Calculated properties

Th2PbC in R-3m, rhombohedral
functional: r²SCAN
electrons per atom (filled shells, Th 6d): 2.6
electrons per atom (filled shells, Th 5f): 0.5
band centre from the Fermi level (filled shells, Th 5f): -1.77 eV
electrons per atom (filled shells, Pb 6s): 1.6
band centre from the Fermi level (filled shells, Pb 6s): -8.49 eV
electrons per atom (filled shells, Pb 6p): 2.6

Ba2CmSbO6 in R-3, rhombohedral
functional: r²SCAN
hole mass (in the ab plane): 1.8 m_e
hole mass (along c): 1.4 m_e

KTlAgI3 in P21/m
functional: r2SCAN+rVV10
volume: 39.5 Å³ per atom

Au4Ga4Sn3 in Immm, orthorhombic
functional: r²SCAN
mean Bader charge (Au): -0.92 e
mean Bader charge (Ga): 0.48 e
mean Bader charge (Sn): 0.58 e